When the band of the antisymmetric deformation of CH3 bonded to N (8 modes per cell) at the reacting site before the step N-Hf(NH2)(NMe2)2* + NH3 → N-Hf(NH2)2(NMe2)* + HNMe2 (earlier: Hf(NMe2)4 binds at N-H and loses NMe2 as HNMe2, then NH3 replaces the grafted group's NMe2 with NH2, releasing HNMe2) on β-Si3N4(0001) with 6.0 NH2/nm² and 6.0 NH/nm² (1.5 nm² cell) is calculated with DFT-PBEsol (remark: such values missed their lab check in r2SCAN+rVV10), the harmonic freq. (intensity-weighted avg.) is 1406 cm^-1.
When a pair made of a hydrogen interstitial defect and a tellurium vacancy in zincblende ZnTe (charge +1, C2v symmetry, local vibrational mode: the 3rd highest of 4 found about its light atoms, a bend or wag of H across its bonds to Zn and Zn) is calculated with HSE06 at r²SCAN's lattice, the ω_harm (64-site cell, 1 k-point) is 578 cm^-1.
We ran RPBE at r²SCAN's lattice on a pair made of oxygen on the carbon site and boron on the carbon site in 3C-SiC (3C polytype, charge +1, Cs symmetry, local vibrational mode: the only one, mainly a stretch of Si-B) (remark: may lie within the host's longitudinal optical band) and found that its harmonic wavenumber is 957 cm^-1.
We ran r²SCAN+rVV10 on a gain peak (mostly the rock of CH3 bonded to N; the highest in wavenumber of 3 such) in the infrared difference spectrum (after less before, reacting groups only, field normal to the surface, 20 cm-1 line width) of the step Ti(NMe2)4 → Ti(NMe2)3* + NMe2* on Ru(0001), with a quarter layer of O in hcp hollows (2×2) (1.0 nm² cell) (remark: such values missed their lab check in r2SCAN+rVV10; the product may have lower forms) and found that its harmonic wavenumber is 1262 cm^-1.
We ran rev-vdW-DF2 on the band of the bend of OH bonded to Ru and Si (mixed with the bend of OH bonded to Si; one mode per cell) at the reacting site before the step O-H* + O-Ru(EtCp)* → (O)2Ru* + EtCpH (earlier: Ru(EtCp)(dmpd) binds at O-H and loses dmpd as Hdmpd; dmpd = 2,4-dimethylpentadienyl) on OH-terminated amorphous SiO2 (4.1 OH nm⁻²) (1.5 nm² cell) (remark: such values missed their lab check in r2SCAN+rVV10; one small patch, and a learned potential made the glass) and found that its harmonic wavenumber is 1080 cm^-1.
When As on N's site next to Be on Ga's site in wurtzite GaN [P63mc] (charge +1, Cs symmetry, local vibrational mode: the 2nd highest of 7) is calculated with RPBE at r²SCAN's lattice (remark: the structure may be metastable in r2SCAN; the structure changed as it relaxed; may lie within the host's longitudinal optical band), the harmonic wavenumber is 778 cm^-1.
We ran rev-vdW-DF2 on the band of the symmetric Hf-O stretch of OH bonded to two Hf (mixed with the bend of OH bonded to two Hf; one mode per cell) at the reacting site after the step OH* + MeSO3H → O3SMe* + H2O on hydroxylated monoclinic HfO2(-111), with 2.3 terminal OH and 2.3 bridging OH per nm² (1.3 nm² cell) (remark: such values missed their lab check in r2SCAN+rVV10; the product may have lower forms; less sure, as it couples to atoms that were held) and found that its harmonic wavenumber is 437 cm^-1.
We ran rev-vdW-DF2 on the band of the antisymmetric Zr-O stretch of OH bonded to two Zr (2 modes per cell) at the reacting site after the step O-H* + HfCl4 → O-HfCl3* + HCl on hydroxylated m-ZrO2(001) with 7.5 bridging OH/nm² (1.1 nm² cell) (remark: such values missed their lab check in r2SCAN+rVV10; the product may have lower forms; less sure, as it couples to atoms that were held) and found that its harmonic freq. (intensity-weighted avg.) is 523 cm^-1.
When the band of the antisymmetric Al-N stretch of NH bonded to three Al (7 modes per cell) on AlN(10-10), with one F on each top Al and one H on each top N (0.9 nm² cell) is calculated with r²SCAN+rVV10, the harmonic freq. (intensity-weighted avg.) is 656 cm^-1 and the ω_harm (D in place of H) is 614 cm^-1.
We ran rev-vdW-DF2 on the band of the S-H stretch of weakly hydrogen-bonded SH2 bonded to Zn (the lower in wavenumber of 2 such; one mode per cell) at the reacting site after the step S-H* + MoO2Cl2 → S-MoO2Cl* + HCl on zinc-blende ZnS(110), with one H2S for each top Zn, a third of them split into SH and H (1.2 nm² cell) (remark: the product may have lower forms) and found that its harmonic wavenumber is 2289 cm^-1.
When the band of the in-plane vibration of H bonded to three Ir (the lower in wavenumber of 2 such; one mode per cell) at the reacting site after the step SiHMe3 → SiMe3* + H* on clean (111) surface of iridium (1.0 nm² cell) is calculated with rev-vdW-DF2 (remark: such values missed their lab check in r2SCAN+rVV10; the product may have lower forms), the harmonic wavenumber is 584 cm^-1.
We ran r²SCAN+rVV10 on the band of the symmetric Mo-N stretch of N bonded to C and three Mo (mixed with the motion of the slab's own bonds; one mode per cell) at the reacting site after the step NMe2* → NMe* + CH3* (earlier: NMe2 is adsorbed alone) on bare Mo(110) (1.1 nm² cell) (remark: such values missed their lab check in r2SCAN+rVV10; the product may have lower forms) and found that its harmonic wavenumber is 402 cm^-1 and its ω_harm (D in place of H) is 382 cm^-1.
When the band of the Ga-O stretch of OH bonded to Ga (one mode per cell) at the reacting site after the step O-AlCl2* + H2O → O-AlCl(OH)* + HCl (earlier: AlCl3 monomer binds at O-H and loses Cl as HCl) on OH-terminated amorphous InGaZnO4 (6.9 OH nm⁻²) (1.2 nm² cell) is calculated with rev-vdW-DF2 (remark: such values missed their lab check in r2SCAN+rVV10; one small patch, and a learned potential made the glass; the product may have lower forms), the harmonic wavenumber is 575 cm^-1.
We ran PBEsol at r²SCAN's lattice on a vacancy of O next to interstitial H in rutile GeO2 [P42/mnm] (charge +1, C2v symmetry, local vibrational mode: the 2nd highest of 3) (remark: the H fills the vacancy) and found that its harmonic wavenumber is 964 cm^-1.
We ran r²SCAN+rVV10 on the band of the Al-O stretch of OH bonded to two Al (mixed with the antisymmetric Si-C stretch of CH3 bonded to Si; 2 modes per cell) at the reacting site before the step O-H* + O-SiMe2(NMe2)* → (O)2SiMe2* + HNMe2 (earlier: SiMe2(NMe2)2 binds at O-H and loses NMe2 as HNMe2) on hydroxylated α-Al2O3(0001) slab bearing 15.3 bridging OH per square nanometer of surface (1.4 nm² cell) (remark: such values missed their lab check in r2SCAN+rVV10) and found that its harmonic freq. (intensity-weighted avg.) is 663 cm^-1.
When a pair made of a hydrogen interstitial defect and nitrogen on the oxygen site in B1 MgO (charge +1, Cs but nearly C3v symmetry, local vibrational mode: the 2nd highest of 3, a bend or wag of H across its bond to N) is calculated with HSE06 at r²SCAN's lattice, the harmonic wavenumber is 1180 cm^-1.